rVV10 gives an atomically thin sheet of CdAt₂ [R3̄m, rhombohedral] (1 ML) a cleaving energy of 0.3 J/m².
GGA-PBEsol gives HfNb11 [C2/m] a DOS near E_F (about ±0.4 eV) of 1.410 states/eV per atom.
HSEsol predicts that the TiHf₅N₅ (100) surface [C2/m, monoclinic] (4.7 Å thick layer) has a DOS near E_F (about ±0.2 eV) of 0.422 states/eV per atom.
HISS gives the AgAu₃ (100) surface [I4/mmm, tetragonal] (8.1 Å thick layer) (remark: doubtful: it includes the strain energy of another functional's geometry) a γ_surf of 1.0 J/m².
In experiments on bulk FeSi2 (β, Cmce), the band gap is 0.85 eV (direct, approximate). HSE predicts that the iron disilicide (110) surface [P4/mmm, tetragonal] (11.4 Å thick layer) has a theoretical E_g of 0.0 eV.
HISS predicts that neutral B in an interstitial position (Bᵢ) in Pd₄MgBa₂Sb₃ [P4̄m2, tetragonal] (calculated in a cell of 30 atoms) has a DOS near E_F (about ±0.4 eV) of 0.302 states/eV per atom.
r²SCAN predicts that a neutral Zn vacancy (V(Zn)) in ZnCd₂MgSe₄ [Pm, monoclinic] (32-atom supercell, referenced to the pure elements) has a formation enthalpy of 4.0 eV.
HSEsol gives MnTi₉Ge₇ [P3̄1m, trigonal] (far configuration) a DOS near E_F (about ±0.4 eV) of 0.443 states/eV per atom, a spin polarisation near the Fermi level of -4.55 %, a net μ_spin per cell of 5.43 Bohr magnetons and a largest on-site spin moment of 3.838 Bohr magnetons.
optB86b-vdW gives a substitutional Cd impurity at the Ta site (Cd(Ta)) in fergusonite lutetium tantalate [C2/c, monoclinic] (25% Cd substitution) a net μ_spin per cell of 3 Bohr magnetons and a largest on-site spin moment of 0.555 Bohr magnetons.
GGA-PBEsol gives the (110) surface of Ba2CaFeO6 [Fm-3m] (11.5 Å film) a total magnetic moment per atom of 0.4 μB per atom.
GGA-PBEsol predicts that a substitutional Zn impurity at the Ni site (Zn(Ni)) (site 3 of 5) in BiSn₃Ni₁₂ [P4/mmm, tetragonal] (8.33% Zn substitution) has a DOS near E_F (about ±0.4 eV) of 0.692 states/eV per atom.
r²SCAN+rVV10 gives Si substituting for Ga (site 1 of 2) in InGa2AlAs4 [Pmm2] (1 in 8) (remark: doubtful) a ΔE_sub of 1.6 eV.
r²SCAN predicts that the Ru₂Zr₃Si₄ (010) surface [C2/m, monoclinic] (8.0 Å thick layer) has an E_vac − E_F of 4.3 eV.
r²SCAN predicts that the (11-20) surface of ZrPdAg [P63/mmc] (7.1 Å film) (remark: doubtful) has a DOS near E_F (about ±0.2 eV) of 0.948 states/eV per atom.
GGA-PBEsol predicts that the (110) surface of ScPt2In [Fm-3m] (11.5 Å film) (remark: doubtful) has a DOS near E_F (about ±0.2 eV) of 0.466 states/eV per atom.
GGA-PBEsol gives the NiPt₂Co (110) surface [P4/mmm, tetragonal] (5.7 Å thick layer) an E_vac − E_F of 5.3 eV.
r²SCAN+D3(BJ) gives Ga substituting for Cd (site 1 of 2) in MgCd2Sn3O6 [P1] (1 in 4) a cell length a of 5.424 Å, a cell length b of 5.520 Å, a c of 7.781 Å, a mean dopant–neighbour distance over the 4 closest atoms of 1.990 Å and a relative change in volume per atom of -2.401 %.
GGA-PBEsol gives the Sn₃Au₃In (101̄1) surface [R3̄, rhombohedral] (13.1 Å thick layer) a γ_surf of 0.5 J/m².
GGA-PBEsol predicts that neutral antisite Mg on the Zn sublattice (Mg(Zn)) in ordered Mg₀.₇₅Zn₀.₂₅O [Imm2, orthorhombic] (32-atom supercell, referenced to the pure elements) has a formation enthalpy of -2.6 eV.
PET-OMat-S (machine-learned potential) gives neutral Kr in an interstitial position (Krᵢ) in ordered Zr₂Ge₀.₅Si₀.₅ [P4/mcc, tetragonal] (24-atom supercell, referenced to the pure elements) a formation enthalpy of 6.0 eV.
r²SCAN gives Ba7LaBi2Se4 [Pm] (close pair) a cell length a of 10.34 Å, a cell length b of 10.70 Å, a c of 10.45 Å and a minimum La–La separation of 3.571 Å.
WC predicts that the (001) surface of CaSnF6 [Fm-3m] (8.4 Å film) has an IP of 9.2 eV.
r²SCAN gives the In₈Zn (110) surface [I4/mmm, tetragonal] (14.0 Å thick layer) (remark: doubtful: it includes the strain energy of another functional's geometry) a γ_surf of 0.3 J/m².
r²SCAN predicts that a (110) film of Pd8In (about 12 Å thick ({100} on the underlying cubic axes), with Ni for the outermost Pd) has a total magnetic moment per atom of 0.4 μB per atom.
GGA-PBEsol predicts that Pd5AgAu2 [Cmmm] has a DOS near E_F (about ±0.4 eV) of 1.165 states/eV per atom, a G_VRH of 52.17 GPa, a Young's modulus (Voigt–Reuss–Hill average) of 143.1 GPa, a highest zone-center phonon frequency of the computed cell of 205.3 1/cm, an enthalpy of mixing ΔH_mix from the Cmmm end members Pd₅Ag₃ and Pd₅Au₃ of -9.683 meV/atom and a polycrystalline Poisson's ratio ν (Hill average) of 0.371.
HSE12s+SOC gives the AuNaSe₂ (010) surface [P2₁/c, monoclinic] (12.5 Å thick layer) an EA of 4.7 eV.
GGA-PBEsol predicts that the (001) surface of LiCdBO3 [P-1] (16.5 Å film) has a γ_surf of 0.3 J/m².
rev-vdW-DF2 predicts that Hf2TaNb3C6 [P-3m1] has a DOS near E_F (about ±0.4 eV) of 0.308 states/eV per atom.
r²SCAN predicts that a substitutional Ca impurity at the Ba site (Ca(Ba)) in Ba₃GeO₅ [P4̄3m, cubic] (1 out of 12) has a theoretical widest gap in the density of states around E_F of 2.766 eV and a theoretical HOMO-LUMO energy gap ΔE_HL of 2.766 eV.
r²SCAN+rVV10 gives a substitutional Li impurity at the Cu site (Li(Cu)) in CuRh₅Sc₂B₂ [P4/mbm, tetragonal] (1 out of 4) a DOS near E_F (about ±0.4 eV) of 0.438 states/eV per atom.
GGA-PBEsol predicts that the gadolinium cuprate (100) surface [I4/mmm, tetragonal] (3.9 Å thick layer) has an E_vac − E_F of 4.8 eV.
DD-r²SCANH predicts that a substitutional Bi impurity at the Sb site (Bi(Sb)) in LaBa₂SbO₆ [C2/m, monoclinic] (1 out of 4) has a theoretical widest gap in the density of states around E_F of 5.027 eV and a theoretical HOMO-LUMO energy gap ΔE_HL of 5.027 eV.